{"compound": "LaAc3O6", "space_group": "P-3m1, no. 164", "system": "(02-21)-oriented surface", "method": "DD-RSH-CAM, as a correction to r²SCAN", "IP (DD-RSH-CAM) [eV]": 6.18, "DD-RSH-CAM electron affinity [eV]": -0.03}
{"compound": "ReRu3Si4", "space_group": "R3, no. 146", "system": "without spin polarization", "method": "r2SCAN", "ρ [g/cm³]": 9.49, "E_coh [eV per atom]": 6.19, "total DOS at the Fermi energy [per eV per atom]": 0.438}
{"compound": "Nb3C2As", "space_group": "P63/mmc, no. 194", "system": "(0001)-oriented surface", "method": "r2SCAN", "remark": "on (0001), with the saddle 0.53 eV below the gas", "r2SCAN H2O(g) dissociative chemisorption barrier [eV]": 0.00}
{"compound": "Zn2TeS", "space_group": "I-42d", "method": "HSE06", "calculated E_g [eV]": 2.58, "observed": "ZnS0.5Te0.5 (alloy): band gap 2.36 eV"}
{"compound": "AlSBr", "space_group": "Pmmn", "system": "Be on Al's site", "method": "the study of a defect (r²SCAN+rVV10, against HSE06's band edges, with one trapped carrier's self-interaction removed)", "dopant formation energy ΔE_f at E_F = E_VBM + E_g/2 [eV]": 0.44}
{"compound": "Y2Ni3Ga", "space_group": "P63/mmc, no. 194", "method": "r2SCAN", "formation energy from the elements [eV per atom]": -0.48}
{"compound": "iron(II) nitrate", "space_group": "P21/c, no. 14", "system": "(010)-oriented surface", "method": "r²SCAN+U+rVV10", "surface energy per unit area [J/m^2]": 0.43}
{"compound": "Ag2SnCl4", "space_group": "Fmm2, no. 42", "method": "HSE06", "calculated E_g [eV]": 2.58}